DFT results

zincblende InP (#216), missing In atom (VIn), charge -1, spin 1, about C2v symmetry, nucleus: P with 4 In at 2.56 to 2.57 Å, 4.08 Å from the atom with the most spin, mean of 2 alike | HSE06 (remark: a lower, rearranged state exists; the ground state is unsure; the isotropic part lacks core polarization) | ³¹P Fermi contact hyperfine constant: 15.0 MHz | ³¹P anisotropic hyperfine coupling constant b (A∥ = a + 2b): 7.52 MHz
β-Si3N4 (P63/m), P on N's site, charge +1, spin 1/2, on the N site with 3 Si at a mean 1.73 Å, about C3h symmetry, nucleus: P with 3 Si at 2.12 to 2.13 Å, part of the defect and with the most spin | DD-PBE0 on HSE06 geometries (remark: this charge is never the stable one; the isotropic part lacks core polarization) | ³¹P Fermi contact hyperfine constant: 252 MHz | ³¹P anisotropic hyperfine coupling constant b (A∥ = a + 2b): 265 MHz
3C-GaP, missing Ga atom complexed with a missing P atom (VGa–VP), charge -1, spin 1/2, about Cs symmetry, nucleus: P with 4 Ga at 2.33 to 2.38 Å, 2.33 Å from the atom with the most spin, mean of 2 alike | HSE06 (remark: this charge is never the stable one; the isotropic part lacks core polarization) | ³¹P Fermi contact hyperfine constant: 25.9 MHz | ³¹P anisotropic hyperfine coupling constant b (A∥ = a + 2b): 9.25 MHz
alpha-quartz SiO2 (#154), P at the Si position complexed with a F interstitial (P(Si)–F(i)), charge +1, spin 1/2, about C1 symmetry, nucleus: P with 4 O at 1.51 to 1.53 Å, part of the defect, 6.15 Å from the atom with the most spin | r²SCAN on HSE06 geometries (remark: HSE06, which gave the structure, may spread the hole too far; the isotropic part lacks core polarization) | ³¹P Fermi contact hyperfine constant: -0.10 MHz | ³¹P anisotropic hyperfine coupling constant b (A∥ = a + 2b): 0.17 MHz